DFT results

OFR2 predicts that CsHI2 in I4/mcm, No. 140 has a computed smallest direct gap of 3.979 eV.

HSE06 gives ordered Sr1.5Ca1.5As2Bi in P-62m, No. 189 a computed smallest direct gap of 1.085 eV.

HSE06@PBE predicts that Hf3Si3N8 in R3, No. 146 ((0001) plane strained biaxially by +4.5%, remaining dimensions unchanged) has a computed smallest direct gap of 3.893 eV.

rVV10 predicts that HfTi2SnS8 in P3m1, No. 156 (external pressure of 1 GPa) has a computed smallest direct gap of 0.393 eV.

LDA gives MgBeGe2P4 in I-4, No. 82 a computed smallest direct gap of 1.225 eV.

DD-RSH-CAM predicts that ordered Sr0.5Ca0.5Sb2O4 in Cm, No. 8 has a computed smallest direct gap of 5.098 eV and a median energy of optical excitations of 9.127 eV.

B1WC gives ScInS2 in R-3m, No. 166 a computed smallest direct gap of 2.139 eV.

DD-RSH-CAM predicts that Cu2CdHfSe4 in I-42m, No. 121 (under uniaxial strain of -0.5% in the [001] direction) has a computed smallest direct gap of 2.457 eV.